{"compound": "Ir3Si5", "space_group": "P21/c", "method": "the Wannier-Mott model (on r²SCAN's masses and permittivity)", "remark": "by the Wannier-Mott model", "computed exciton binding energy included in the optical gap [eV]": 0.05}
{"compound": "Al4SiC4", "space_group": "P63mc, #186", "method": "the Wannier-Mott model (on r²SCAN's masses and permittivity)", "remark": "by the Wannier-Mott model", "computed exciton binding energy included in the optical gap [eV]": 0.06}
{"compound": "C40 CrSi2", "space_group": "P6222", "method": "the Wannier-Mott model (on r²SCAN's masses and permittivity)", "remark": "by the Wannier-Mott model", "computed exciton binding energy included in the optical gap [eV]": 0.02}
{"compound": "FeSi-type RuSi", "method": "the Wannier-Mott model (on r²SCAN's masses and permittivity)", "remark": "by the Wannier-Mott model", "computed exciton binding energy included in the optical gap [eV]": 0.01}
{"compound": "tetragonal In2S3", "method": "the Wannier-Mott model (on r²SCAN's masses and permittivity)", "remark": "by the Wannier-Mott model", "computed exciton binding energy included in the optical gap [eV]": 0.06}
{"compound": "KBaBiWO6", "space_group": "F-43m, #216", "method": "the Wannier-Mott model (on r²SCAN's masses and permittivity)", "remark": "by the Wannier-Mott model", "computed exciton binding energy included in the optical gap [eV]": 0.11}